{"compound": "LaInNi2O6", "space_group": "R3", "method": "WC", "DOS within ~0.2 eV of EF [states/eV per atom]": 0.377, "spin polarization near the Fermi level [%]": -15.91, "maximum atom-resolved spin moment [μ_B]": 0.357}
{"compound": "hexagonal aluminum diboride", "space_group": "P6/mmm", "method": "PET-OMAD-S (machine-learned potential)", "Voigt–Reuss–Hill shear modulus [GPa]": 104.8, "Young's modulus E in the Hill approximation [GPa]": 264.6, "c11 [GPa]": 564.4, "c12 [GPa]": 97.28, "c13 [GPa]": -0.44, "c33 [GPa]": 394.0, "observed": "Young's modulus = 500 GPa (single crystal, platelets, tensile, in platelet plane)"}
{"compound": "orthorhombic ordered Mg₀.₂₅Zn₀.₇₅O", "space_group": "Pmm2", "system": "biaxially strained by -3% in the (001) plane", "method": "rigid-ion Morse (force field)", "strain-induced change in total energy [meV atom⁻¹]": 5.867, "average in-plane stress (σxx + σyy)/2 (tensile > 0) [GPa]": -2.857}
{"compound": "trigonal Ge₃C", "space_group": "P3m1", "method": "SCAN", "formation energy [eV/atom]": 0.6}